Relaxed structures from a DFT study of an O vacancy near the interface of HfO2/SiO2 on Si(110)

They can include metastable forms and reference structures, such as a clean host or a free molecule. Learned potentials proposed many of the starting structures, and made any amorphous part.

A periodic cell (H4Hf34O129Si122, charge +1, net moment 1 μB), relaxed in r2SCAN:
289
Lattice="10.8885 0 0 0 11.549 0 -0.6497 0.8591 35.8661" pbc="T T T"
Si 2.425 5.834 0.164
Si 2.563 9.849 0.248
Si 6.783 3.943 0.347
Si 8.043 5.981 0.273
Si 1.204 7.89 0.313
Si 6.738 7.957 0.261
Si 7.935 10.019 0.334
Si 6.524 0.357 0.514
Si 8.125 2.033 0.523
Si 2.608 2.118 0.481
Si 1.131 3.924 0.537
Si 1.253 0.211 0.565
Si 3.955 5.942 2.076
Si 5.334 7.888 2.185
Si 3.913 9.779 2.221
Si 5.381 4.048 2.28
Si 9.363 5.957 2.273
Si 10.753 7.892 2.282
Si 9.361 9.831 2.266
Si 5.204 0.186 2.388
Si 9.464 2.081 2.421
Si 3.957 2.161 2.392
Si 10.725 4.036 2.45
Si 10.792 0.152 2.458
Si 2.627 5.964 4.112
Si 6.67 0.163 4.221
Si 6.69 4.048 4.238
Si 8.038 5.972 4.216
Si 1.22 7.866 4.209
Si 6.65 7.872 4.165
Si 2.598 9.77 4.202
Si 8.026 9.787 4.207
Si 1.28 0.165 4.313
Si 2.578 2.136 4.297
Si 8.014 2.098 4.259
Si 1.242 4.067 4.312
Si 5.315 0.173 6.127
Si 3.959 5.954 6.089
Si 5.322 7.869 6.109
Si 3.966 9.788 6.134
Si 9.396 9.788 6.14
Si 10.756 0.174 6.172
Si 3.972 2.113 6.197
Si 9.4 2.11 6.178
Si 5.325 4.038 6.16
Si 10.759 4.044 6.227
Si 9.39 5.96 6.151
Si 10.77 7.866 6.152
Si 6.659 7.863 8.044
Si 1.26 11.731 8.049
Si 6.677 11.729 8.029
Si 2.616 2.109 8.137
Si 8.038 2.114 8.108
Si 1.253 4.028 8.149
Si 6.667 4.027 8.104
Si 2.622 5.937 8.053
Si 8.033 5.948 8.072
Si 1.266 7.862 8.059
Si 2.605 9.796 8.074
Si 8.029 9.784 8.07
Si -0.145 11.733 9.899
Si 5.297 11.728 9.919
Si 9.437 2.132 10.023
Si 3.943 5.912 10.025
Si 9.446 5.94 9.955
Si -0.077 7.85 9.981
Si 5.282 7.862 9.96
Si 3.94 9.8 10.033
Si 9.455 9.774 9.957
Si 3.928 2.112 10.12
Si -0.081 4.04 10.105
Si 5.326 4.01 10.06
Si 6.81 11.709 11.678
Si 8.081 5.953 11.836
Si 6.761 7.873 11.771
Si 1.172 11.731 11.788
Si 1.282 7.82 11.913
Si 8.135 9.783 11.891
Si 8.098 2.089 11.964
Si 6.754 4.028 11.956
Si 2.639 5.901 12.028
Si 2.527 9.813 11.967
Si 2.48 2.118 12.066
Si 1.117 4.033 12.187
Si 5.345 11.781 13.412
Si 5.434 7.992 13.661
Si 4.096 9.863 13.718
Si -0.106 11.724 13.716
Si 4.073 2.1 13.799
Si 4.152 6.028 13.843
Si 9.283 6.001 13.829
Si -0.079 7.788 13.801
Si 9.509 9.719 13.848
Si 5.373 4.032 13.865
Si 9.233 1.919 14.06
Si 10.466 4.006 14.154
H 6.185 0.357 14.6
O 1.242 11.88 14.718
H 8.298 6.206 14.932
O 6.36 8.418 14.954
O 0.834 7.793 15.204
O 8.18 1.515 15.328
O 8.717 9.498 15.292
O 6.02 3.659 15.4
O 3.87 9.822 15.366
O 4.018 1.982 15.517
O 0.276 4.22 15.669
Si 7.259 9.286 15.959
O 6.79 10.833 16.284
Si 1.223 11.538 16.286
Si 5.124 2.766 16.421
O 0.395 10.151 16.411
Si 7.56 0.679 16.561
Si 0.912 8.623 16.576
Si 3.434 9.928 16.897
O 0.45 1.153 17.034
O 2.643 11.34 17.017
Si -0.134 4.522 17.194
O 2.424 8.672 17.157
O 6.265 1.662 17.309
O 9.403 5.417 17.339
O 7.205 8.48 17.338
O 4.442 3.559 17.614
O 8.649 0.436 17.7
O -0.071 8.02 17.68
O 10.389 3.201 18.046
O 1.066 5.277 17.988
O 4.518 9.923 18.105
Si 0.429 1.949 18.417
O 7.028 5.891 18.615
Si 8.62 5.769 18.69
O 1.895 2.338 19.012
Si 6.378 1.849 19.131
O 8.954 7.338 19.171
Hf 6.814 7.94 19.167
Si 10.443 8.033 19.23
O 7.214 3.182 19.267
Hf 3.575 3.733 19.403
Hf 9.046 11.184 19.478
Si 1.231 5.598 19.596
O 4.736 7.896 19.647
O -0.154 1.034 19.654
Si 4.178 9.468 19.652
O 7.107 0.592 19.841
O 4.907 2.02 19.803
O 2.822 5.627 19.811
O 7.661 9.656 19.822
O 10.32 9.489 19.93
O 0.568 7.034 19.989
O 8.962 4.966 20.059
O 2.684 9.804 20.115
O 0.567 4.417 20.467
O 4.98 4.777 20.524
Hf 6.963 4.572 20.711
O 5.166 10.094 20.767
O 6.676 6.72 20.992
Hf 1.576 1.463 21.088
O 2.966 2.97 21.163
Hf 4.46 6.654 21.432
O 8.94 11.359 21.474
Hf 6.848 10.755 21.588
O 3.142 12.038 21.808
Hf 10.072 4.678 21.912
Hf 4.56 2.121 22.035
O 6.378 3.055 22.022
O 3.06 7.981 22.012
O 0.672 11.212 21.974
O 9.523 7.468 22.068
Hf 2.466 10.004 22.141
Hf 9.966 9.457 22.193
O 8.047 5.042 22.507
O 7.751 9.213 22.524
O 5.634 12.012 22.623
O 9.426 2.894 22.664
O 0.993 2.175 22.833
O 3.362 5.59 22.795
Hf 7.713 7.138 22.802
O 0.909 8.799 22.927
O 0.484 5.563 22.992
O 5.586 7.417 23.091
Hf 10.111 0.908 23.246
Hf 1.747 6.993 23.457
O 3.721 2.918 23.741
Hf 7.553 2.939 23.74
O 3.766 10.027 23.758
O 9.716 10.504 23.84
O 8.22 1.022 23.912
O 5.956 4.706 24.424
Hf 3.988 4.87 24.55
Hf 4.864 8.501 24.629
O 6.287 10.126 24.608
Hf 4.967 11.678 24.593
O 8.317 6.773 24.737
O 6.011 1.903 24.765
Hf 1.891 2.306 24.766
O 3.314 7.135 24.82
O 0.17 1.14 25.011
O 3.127 0.778 25.263
O 2.052 4.293 25.279
O 0.666 6.825 25.352
Hf 8.266 10.547 25.425
O 7.939 3.543 25.631
Hf 7.137 5.468 26.006
O 5.839 7.093 25.99
O 9.748 9.262 25.987
Hf 9.787 7.374 26.114
O 8.854 12.038 26.5
O 4.509 9.257 26.605
O 5.301 11.825 26.638
Hf 6.423 2.363 26.726
O 3.864 5.435 26.651
Hf 1.718 5.689 26.822
O 1.579 2.048 26.889
O 7.367 9.788 27.056
Hf -0.119 12.063 27.062
O 4.381 2.578 27.169
O 8.567 6.16 27.314
Hf 3.248 0.802 27.421
O 6.201 4.302 27.378
O 1.729 10.847 27.387
Hf 4.448 7.35 27.473
O 0.122 4.661 27.569
O 2.44 7.562 27.608
Hf 5.741 10.204 27.935
O -0.122 7.411 27.964
Hf 1.11 9.05 28.27
Hf 4.38 4.184 28.424
O -0.44 1.747 28.498
O 6.794 1.736 28.528
O 2.441 4.557 28.475
O 10.361 10.439 28.47
Hf 1.019 3.045 28.72
O 5.364 8.503 28.945
Hf 9.752 5.679 28.974
O 4.881 6.062 29.033
O 4.301 11.445 29.008
O 2.63 1.834 29.256
O 8 11.328 29.573
O 8.24 4.631 29.729
Si 9.448 10.636 29.808
Si 7.296 1.193 29.952
O 0.181 4.361 30.127
O 1.712 8.971 30.081
O 4.67 3.298 30.311
O 9.073 9.181 30.301
Hf 4.103 1.143 30.596
O 8.342 2.199 30.634
O 9.74 6.773 30.621
Hf 5.339 7.205 30.654
O 6.028 0.92 30.909
O -0.536 11.457 30.859
Si 8.164 3.75 31.077
O 7.204 7.484 31.09
Si 8.757 7.899 31.207
O 3.977 8.406 31.364
Si 2.382 8.477 31.492
O 0.407 2.301 31.574
Si 0.046 3.891 31.694
Si 5.177 4.04 31.718
O 4.795 5.584 31.719
O 6.777 3.907 31.88
O 1.802 7.015 31.882
Si -0.241 0.888 32.095
O 9.387 4.09 32.11
O 3.289 11.748 32.105
O 1.113 4.63 32.653
O 9.021 8.347 32.74
O 1.976 9.487 32.675
O 4.421 3.078 32.809
O 9.285 1.128 32.924
Si 2.268 11.012 33.125
O 0.853 11.779 33.066
Si 1.3 6.174 33.16
O -0.169 6.608 33.642
Si 9.601 7.674 34.07
Si 4.374 3.035 34.444
O 2.29 6.388 34.449
Si 8.989 1.148 34.504
O 2.744 10.946 34.685
O 8.171 2.487 34.927
O 2.836 3.044 34.939
O 5.14 4.387 34.942
O 8.439 6.88 34.867
H 5.177 8.789 34.942
O 8.215 11.32 34.898
O 5.068 1.667 34.985
O -0.605 8.82 34.99
O -0.474 1.248 35.221
H -0.47 4.606 35.269

A periodic cell (H4Hf34O129Si122, charge +2), relaxed in r2SCAN:
289
Lattice="10.8885 0 0 0 11.549 0 -0.6497 0.8591 35.8661" pbc="T T T"
Si 2.413 5.837 0.155
Si 2.553 9.853 0.241
Si 6.774 3.948 0.339
Si 8.032 5.986 0.262
Si 1.195 7.895 0.306
Si 6.726 7.962 0.251
Si 7.921 10.023 0.329
Si 6.512 0.362 0.51
Si 8.115 2.038 0.517
Si 2.596 2.123 0.475
Si 1.117 3.929 0.531
Si 1.243 0.214 0.56
Si 3.945 5.946 2.068
Si 5.322 7.892 2.176
Si 3.902 9.784 2.215
Si 5.372 4.053 2.273
Si 9.352 5.963 2.267
Si 10.743 7.896 2.276
Si 9.352 9.835 2.26
Si 5.192 0.191 2.384
Si 9.456 2.086 2.415
Si 3.948 2.167 2.386
Si 10.714 4.041 2.446
Si 10.782 0.156 2.455
Si 2.617 5.969 4.102
Si 6.661 0.169 4.213
Si 6.68 4.053 4.229
Si 8.027 5.976 4.211
Si 1.21 7.87 4.201
Si 6.64 7.878 4.152
Si 2.587 9.773 4.195
Si 8.015 9.792 4.2
Si 1.272 0.17 4.307
Si 2.569 2.141 4.291
Si 8.004 2.102 4.252
Si 1.233 4.072 4.305
Si 5.308 0.176 6.12
Si 3.953 5.959 6.076
Si 9.383 5.964 6.142
Si 5.312 7.874 6.097
Si 10.758 7.871 6.141
Si 3.954 9.796 6.127
Si 9.388 9.794 6.13
Si 10.748 0.178 6.165
Si 3.963 2.115 6.191
Si 9.393 2.115 6.169
Si 5.316 4.04 6.151
Si 10.751 4.047 6.221
Si 2.605 5.942 8.035
Si 1.251 7.87 8.046
Si 6.662 7.869 8.02
Si 1.242 11.738 8.047
Si 6.672 11.731 8.02
Si 2.607 2.109 8.132
Si 8.036 2.114 8.103
Si 1.242 4.029 8.144
Si 6.664 4.029 8.088
Si 8.029 5.948 8.067
Si 2.594 9.8 8.069
Si 8.027 9.788 8.063
Si 5.281 7.872 9.934
Si -0.155 11.732 9.909
Si 5.297 11.726 9.911
Si 9.422 2.144 10.028
Si 5.314 4.003 10.039
Si 3.957 5.92 9.979
Si 9.441 5.942 9.95
Si -0.08 7.85 9.976
Si 3.932 9.807 10.026
Si 9.444 9.774 9.958
Si 3.921 2.107 10.115
Si -0.083 4.041 10.106
Si 6.772 7.874 11.727
Si 6.807 11.708 11.671
Si 8.085 5.954 11.845
Si 1.168 11.73 11.795
Si 6.736 4.047 11.93
Si 1.276 7.829 11.911
Si 8.145 9.788 11.914
Si 8.085 2.089 11.978
Si 2.626 5.892 11.989
Si 2.532 9.808 11.968
Si 2.483 2.114 12.063
Si 1.11 4.019 12.193
Si 5.351 11.78 13.411
Si 4.297 6.023 13.629
Si 5.466 8.039 13.652
Si 4.088 9.879 13.735
Si -0.1 11.737 13.728
Si 4.057 2.077 13.816
Si 9.279 6.001 13.84
Si -0.066 7.775 13.815
Si 5.38 3.984 13.887
Si 9.529 9.72 13.875
Si 9.22 1.922 14.073
Si 10.462 4.005 14.166
H 6.185 0.352 14.602
O 1.246 0.377 14.721
H 8.295 6.208 14.941
O 6.41 8.42 14.923
O 0.86 7.753 15.204
O 8.173 1.516 15.332
O 8.743 9.49 15.315
O 6.018 3.652 15.411
O 3.905 9.803 15.378
O 4.026 1.968 15.523
O 0.28 4.222 15.666
Si 7.277 9.284 15.974
O 0.434 10.131 16.342
O 6.797 10.832 16.264
Si 1.236 11.535 16.283
Si 5.128 2.749 16.446
Si 7.561 0.677 16.575
Si 0.933 8.606 16.571
Si 3.45 9.922 16.911
O 2.661 11.335 16.999
O 0.445 1.115 17.059
Si -0.135 4.518 17.199
O 2.444 8.66 17.152
O 6.263 1.655 17.31
O 9.397 5.406 17.331
O 7.189 8.472 17.337
O 4.434 3.558 17.612
O 8.651 0.426 17.703
O -0.065 8.037 17.674
O 10.395 3.186 18.029
O 1.061 5.282 17.981
O 4.528 9.927 18.117
Si 0.432 1.94 18.43
O 7.028 5.894 18.607
Si 8.619 5.768 18.687
O 1.898 2.332 19.014
Si 6.38 1.847 19.158
O 8.96 7.338 19.156
Hf 6.814 7.936 19.188
Si 10.446 8.036 19.228
O 7.213 3.182 19.262
Hf 3.578 3.733 19.421
Hf 9.048 11.179 19.495
Si 1.231 5.598 19.593
O -0.159 1.038 19.668
O 4.739 7.896 19.651
Si 4.186 9.469 19.668
O 4.906 2.016 19.81
O 2.822 5.623 19.802
O 7.665 9.653 19.823
O 7.111 0.587 19.851
O 10.324 9.491 19.927
O 0.574 7.037 19.979
O 8.962 4.965 20.052
O 2.691 9.812 20.12
O 0.564 4.416 20.457
O 4.984 4.783 20.525
Hf 6.967 4.572 20.715
O 5.178 10.088 20.781
O 6.687 6.723 20.99
Hf 1.578 1.458 21.102
O 2.968 2.97 21.17
Hf 4.466 6.657 21.45
O 8.942 11.354 21.482
Hf 6.853 10.753 21.613
O 3.145 12.039 21.822
Hf 10.076 4.675 21.913
O 6.38 3.054 22.02
O 3.064 7.982 22.013
O 0.675 11.209 21.979
Hf 4.56 2.123 22.057
O 9.532 7.465 22.066
Hf 9.976 9.454 22.203
Hf 2.472 10.003 22.154
O 8.052 5.041 22.504
O 7.762 9.207 22.529
O 5.635 12.013 22.63
O 9.429 2.894 22.666
O 0.996 2.175 22.84
O 3.367 5.589 22.799
Hf 7.724 7.135 22.809
O 0.916 8.797 22.936
O 0.491 5.557 22.988
O 5.595 7.417 23.092
Hf 10.114 0.909 23.258
Hf 1.75 6.989 23.465
Hf 7.554 2.938 23.744
O 3.721 2.923 23.75
O 3.771 10.024 23.766
O 9.72 10.502 23.846
O 8.22 1.021 23.912
O 5.961 4.706 24.424
Hf 3.993 4.876 24.563
Hf 4.875 8.499 24.638
O 6.296 10.124 24.604
Hf 4.971 11.676 24.604
O 8.325 6.771 24.74
O 6.011 1.904 24.765
Hf 1.894 2.309 24.777
O 3.323 7.133 24.82
O 0.171 1.143 25.018
O 3.131 0.779 25.269
O 2.056 4.296 25.287
O 0.672 6.823 25.352
Hf 8.272 10.541 25.436
O 7.942 3.541 25.633
Hf 7.143 5.465 26.012
O 5.843 7.09 25.993
O 9.758 9.26 25.994
Hf 9.794 7.371 26.12
O 8.855 12.037 26.504
O 4.519 9.259 26.609
O 5.313 11.824 26.644
Hf 6.426 2.36 26.73
O 3.866 5.438 26.659
Hf 1.719 5.692 26.834
O 1.582 2.047 26.895
O 7.371 9.777 27.06
Hf -0.117 12.063 27.07
O 4.383 2.577 27.171
O 8.571 6.16 27.318
Hf 3.251 0.801 27.427
O 6.204 4.301 27.379
O 1.731 10.848 27.392
Hf 4.454 7.351 27.48
O 0.123 4.657 27.574
O 2.447 7.567 27.612
Hf 5.75 10.204 27.945
O -0.109 7.4 27.965
Hf 1.113 9.051 28.273
Hf 4.382 4.183 28.426
O -0.437 1.744 28.507
O 6.793 1.741 28.535
O 2.443 4.558 28.481
O 10.362 10.437 28.474
Hf 1.022 3.044 28.723
Hf 9.753 5.675 28.978
O 4.885 6.061 29.038
O 5.367 8.505 28.953
O 4.304 11.443 29.012
O 2.634 1.833 29.259
O 7.996 11.327 29.573
O 8.24 4.63 29.735
Si 9.444 10.633 29.808
Si 7.295 1.193 29.957
O 0.181 4.357 30.134
O 1.713 8.975 30.086
O 4.672 3.297 30.313
O 9.066 9.177 30.295
Hf 4.104 1.142 30.598
O 8.343 2.197 30.64
O 9.744 6.771 30.625
Hf 5.339 7.204 30.659
O 6.029 0.92 30.916
O -0.542 11.451 30.864
Si 8.163 3.749 31.082
O 7.204 7.476 31.099
Si 8.756 7.896 31.204
O 3.977 8.405 31.372
Si 2.382 8.478 31.495
O 0.407 2.297 31.585
Si 0.044 3.887 31.698
Si 5.177 4.041 31.717
O 4.793 5.584 31.725
O 6.775 3.904 31.887
O 1.798 7.017 31.884
Si -0.245 0.883 32.096
O 9.386 4.088 32.117
O 3.283 11.752 32.109
O 1.107 4.629 32.661
O 9.023 8.351 32.736
O 1.976 9.485 32.683
O 4.415 3.08 32.809
O 9.279 1.125 32.925
Si 2.263 11.012 33.123
O 0.843 11.774 33.076
Si 1.298 6.174 33.158
O -0.166 6.614 33.658
Si 9.597 7.679 34.065
Si 4.362 3.039 34.438
Si 8.978 1.151 34.499
O 2.288 6.387 34.451
O 2.74 10.95 34.688
O 8.156 2.49 34.923
O 2.825 3.05 34.939
O 5.125 4.39 34.945
O 8.433 6.886 34.865
H 5.16 8.796 34.937
O 8.203 11.324 34.899
O 5.052 1.672 34.989
O -0.62 8.827 34.995
O -0.492 1.256 35.231
H -0.492 4.607 35.272

A periodic cell (H4Hf34O129Si122), relaxed in r2SCAN:
289
Lattice="10.8885 0 0 0 11.549 0 -0.6497 0.8591 35.8661" pbc="T T T"
Si 2.433 5.834 0.17
Si 8.051 5.978 0.285
Si 1.209 7.889 0.318
Si 6.748 7.957 0.27
Si 2.57 9.848 0.253
Si 7.945 10.019 0.34
Si 6.789 3.942 0.355
Si 6.532 0.356 0.517
Si 8.134 2.033 0.529
Si 2.618 2.118 0.487
Si 1.14 3.923 0.542
Si 1.26 0.211 0.568
Si 3.962 5.942 2.082
Si 5.342 7.887 2.194
Si 3.92 9.777 2.225
Si 5.388 4.046 2.287
Si 9.371 5.955 2.282
Si 10.761 7.891 2.288
Si 9.368 9.831 2.272
Si 5.214 0.184 2.391
Si 9.47 2.08 2.427
Si 3.965 2.158 2.398
Si 10.8 0.152 2.462
Si 10.735 4.034 2.455
Si 2.636 5.962 4.121
Si 6.677 0.161 4.229
Si 6.696 4.047 4.247
Si 8.046 5.97 4.226
Si 1.228 7.864 4.217
Si 6.656 7.87 4.176
Si 2.607 9.768 4.209
Si 8.034 9.784 4.215
Si 1.287 0.163 4.319
Si 2.587 2.135 4.305
Si 8.022 2.096 4.268
Si 1.249 4.066 4.319
Si 5.324 0.171 6.137
Si 3.964 5.953 6.103
Si 5.331 7.866 6.122
Si 3.975 9.785 6.143
Si 9.403 9.785 6.15
Si 10.764 0.172 6.18
Si 3.98 2.111 6.207
Si 9.408 2.109 6.188
Si 5.333 4.038 6.171
Si 10.768 4.043 6.237
Si 9.397 5.959 6.161
Si -0.108 7.864 6.162
Si 6.686 11.727 8.041
Si 2.623 2.11 8.146
Si 8.047 2.115 8.119
Si 6.673 4.026 8.118
Si 2.638 5.934 8.075
Si 8.041 5.947 8.082
Si 1.277 7.856 8.07
Si 6.662 7.86 8.064
Si 2.615 9.793 8.083
Si 8.037 9.778 8.08
Si 1.27 11.728 8.057
Si 1.261 4.03 8.159
Si -0.141 11.729 9.904
Si 5.299 11.727 9.927
Si 9.451 2.132 10.033
Si 9.455 5.939 9.963
Si -0.059 7.843 9.998
Si 5.287 7.848 9.982
Si 3.95 9.792 10.043
Si 9.465 9.765 9.967
Si 3.937 2.117 10.127
Si -0.066 4.042 10.12
Si 5.335 4.018 10.077
Si 3.932 5.907 10.069
Si 6.816 11.712 11.682
Si 8.077 5.951 11.832
Si 6.735 7.862 11.82
Si 1.184 11.728 11.787
Si 1.319 7.792 11.921
Si 8.113 9.768 11.877
Si 8.097 2.098 11.962
Si 6.746 4.03 11.989
Si 2.532 9.807 11.973
Si 2.483 2.122 12.072
Si 2.721 5.906 12.13
Si 1.153 4.06 12.192
Si 5.34 11.779 13.409
Si 5.371 7.874 13.694
Si 4.125 9.826 13.703
Si -0.114 11.705 13.703
Si 4.104 2.136 13.775
Si 9.294 5.995 13.817
Si -0.078 7.792 13.783
Si 9.491 9.708 13.817
Si 5.324 4.141 13.861
Si 9.246 1.918 14.047
Si 10.485 4.003 14.141
Si 3.947 6.03 14.182
H 6.19 0.365 14.592
O 1.23 11.829 14.718
H 8.314 6.198 14.925
O 6.325 8.399 14.964
O 0.797 7.842 15.208
O 8.196 1.51 15.325
O 8.701 9.485 15.268
O 6.028 3.682 15.385
O 3.87 9.847 15.356
O 4.025 1.996 15.502
O 0.271 4.209 15.677
Si 7.242 9.272 15.93
O 6.792 10.823 16.286
Si 1.211 11.539 16.291
Si 5.129 2.794 16.388
Si 7.559 0.672 16.542
O 0.359 10.174 16.489
Si 0.896 8.643 16.585
Si 3.43 9.938 16.878
O 0.458 1.189 17.011
O 2.634 11.348 17.022
Si -0.131 4.521 17.193
O 2.412 8.692 17.156
O 6.274 1.665 17.303
O 9.412 5.425 17.349
O 7.213 8.482 17.331
O 4.459 3.553 17.617
O 8.647 0.433 17.693
O -0.062 8.001 17.694
O 1.071 5.264 18.004
O 10.382 3.211 18.064
O 4.511 9.927 18.096
Si 0.425 1.955 18.405
O 7.03 5.883 18.622
Si 8.623 5.769 18.693
O 1.891 2.342 19.011
Si 6.377 1.849 19.101
Hf 6.811 7.94 19.141
O 8.947 7.339 19.18
Si 10.441 8.026 19.235
O 7.215 3.179 19.272
Hf 3.573 3.731 19.38
Hf 9.044 11.182 19.459
O -0.15 1.027 19.64
Si 1.23 5.594 19.605
O 4.732 7.898 19.641
Si 4.168 9.47 19.635
O 7.105 0.594 19.829
O 4.91 2.02 19.795
O 2.822 5.631 19.827
O 7.654 9.656 19.817
O 10.315 9.483 19.937
O 0.555 7.023 20.008
O 8.962 4.969 20.066
O 2.674 9.796 20.108
O 0.571 4.412 20.483
O 4.975 4.769 20.52
Hf 6.96 4.571 20.704
O 5.15 10.1 20.757
O 6.661 6.716 20.992
Hf 1.573 1.469 21.073
O 2.964 2.97 21.153
Hf 4.45 6.647 21.408
O 8.937 11.36 21.465
Hf 6.84 10.755 21.561
O 3.137 12.038 21.794
Hf 10.067 4.681 21.912
Hf 4.56 2.118 22.009
O 6.375 3.055 22.024
O 3.054 7.979 22.011
O 0.668 11.215 21.971
O 9.512 7.47 22.072
Hf 2.458 10.004 22.126
Hf 9.953 9.456 22.184
O 8.04 5.041 22.51
O 7.738 9.217 22.518
O 5.632 12.011 22.615
O 9.422 2.894 22.662
O 0.989 2.175 22.826
O 3.354 5.59 22.79
Hf 7.697 7.139 22.793
O 0.901 8.8 22.919
O 0.474 5.569 22.998
O 5.573 7.416 23.089
Hf 10.106 0.906 23.232
Hf 1.743 6.998 23.448
O 3.72 2.913 23.73
Hf 7.55 2.94 23.734
O 3.759 10.03 23.749
O 9.709 10.505 23.835
O 8.219 1.022 23.912
O 5.95 4.705 24.422
Hf 3.982 4.862 24.535
Hf 4.852 8.502 24.615
O 6.276 10.128 24.611
Hf 4.96 11.681 24.578
O 8.306 6.775 24.735
O 6.011 1.902 24.765
Hf 1.886 2.303 24.75
O 3.301 7.138 24.821
O 0.167 1.137 25.002
O 3.12 0.778 25.256
O 2.046 4.289 25.268
O 0.657 6.828 25.354
Hf 8.259 10.555 25.413
O 7.933 3.545 25.628
Hf 7.129 5.47 25.999
O 5.832 7.095 25.986
O 9.736 9.265 25.981
Hf 9.776 7.377 26.109
O 8.85 12.041 26.494
O 3.86 5.431 26.642
O 4.494 9.256 26.598
O 5.286 11.824 26.63
Hf 6.421 2.364 26.721
Hf 1.716 5.686 26.806
O 1.575 2.05 26.881
O 7.36 9.8 27.052
Hf -0.124 12.066 27.052
O 4.378 2.578 27.169
O 8.559 6.161 27.31
Hf 3.242 0.803 27.412
O 6.198 4.301 27.377
O 1.724 10.847 27.379
Hf 4.438 7.349 27.461
O 0.118 4.667 27.562
O 2.427 7.558 27.602
Hf 5.727 10.204 27.921
O -0.141 7.424 27.966
Hf 1.103 9.05 28.264
Hf 4.376 4.185 28.418
O 6.797 1.721 28.518
O -0.447 1.753 28.487
O 2.436 4.557 28.466
O 10.359 10.446 28.466
Hf 1.016 3.046 28.712
O 5.354 8.504 28.934
Hf 9.748 5.684 28.968
O 4.874 6.065 29.025
O 4.294 11.446 29.003
O 2.623 1.835 29.252
O 8.002 11.321 29.587
O 8.238 4.629 29.72
Si 9.456 10.64 29.811
Si 7.295 1.188 29.947
O 0.179 4.364 30.119
O 1.71 8.97 30.074
O 4.665 3.301 30.307
O 9.106 9.182 30.311
Hf 4.098 1.145 30.591
O 8.339 2.198 30.627
O 9.731 6.766 30.623
Hf 5.337 7.21 30.644
O 6.024 0.923 30.901
O -0.528 11.469 30.854
Si 8.163 3.75 31.069
O 7.202 7.504 31.071
Si 8.758 7.901 31.209
O 3.976 8.408 31.356
Si 2.38 8.479 31.487
O 0.409 2.307 31.569
Si 0.047 3.896 31.688
Si 5.176 4.042 31.715
O 4.8 5.588 31.709
O 6.776 3.907 31.871
O 1.802 7.018 31.879
Si -0.237 0.894 32.096
O 9.386 4.091 32.101
O 3.292 11.748 32.1
O 1.115 4.634 32.644
O 9.01 8.34 32.745
O 1.976 9.492 32.666
O 4.424 3.083 32.809
O 9.29 1.131 32.925
Si 2.272 11.014 33.126
O 0.86 11.785 33.06
Si 1.3 6.177 33.16
O -0.173 6.607 33.629
Si 9.601 7.671 34.075
Si 4.383 3.037 34.448
O 2.289 6.392 34.445
Si 8.998 1.15 34.509
O 2.747 10.945 34.682
O 8.18 2.489 34.929
O 2.844 3.044 34.94
O 5.151 4.388 34.94
O 8.445 6.875 34.873
H 5.191 8.787 34.946
O 8.224 11.321 34.898
O 5.079 1.668 34.981
O -0.595 8.817 34.985
O -0.46 1.248 35.215
H -0.455 4.606 35.268
